Computed values

compound  system  functional  remark  result
H atom in an interstitial position near the boundary between orthorhombic Hf$_{0.5}$Zr$_{0.5}$O$_{2}$(100) and amorphous Al$_{2}$O$_{3}$  z = 3.6 Å into a-Al$_{2}$O$_{3}$ (z = 0 at interface 1), nearest bonded atoms 1 O at q = +1 and 2 Al at q = -1  HISS  one site in one model; a metastable level in HSE06; includes a wider rearrangement of the stack; the same calculation in HSE06 missed its lab check  defect charge transition energy (+1/0) above the valence band edge of orthorhombic Hf$_{0.5}$Zr$_{0.5}$O$_{2}$ 6.34 eV
O atom in an interstitial position near the boundary between orthorhombic Hf$_{0.5}$Zr$_{0.5}$O$_{2}$(100) and amorphous SiO$_{2}$  on the amorphous SiO$_{2}$ side of interface 1 at 1.2 Å, 1 O + 1 Si neighbours in the +2 state and 1 Hf + 1 Si in the -2 state  r²SCAN  one site in one model; not converged with the cell's size; the same calculation in HSE06 missed its lab check  defect charge transition energy (0/-2) above the valence band edge of orthorhombic Hf$_{0.5}$Zr$_{0.5}$O$_{2}$ 1.51 eV